bare C54-TiSi2(001), recoil ejection of Si from the surface, kick 25° from the outward normal at a random open azimuth to the Si atom, which has 4 Si-Ti and 3 Si-Si bonds to the surface and is outermost, 1.57 nm² cell at 0 K
functional: r2SCAN molecular dynamics
remark: not checked against measurements
estimated asymptotic outward kinetic energy of Si for an initial recoil energy of 8.072 eV: 0.35 eV
estimated asymptotic outward kinetic energy of Si for an initial recoil energy of 8.703 eV: 0.98 eV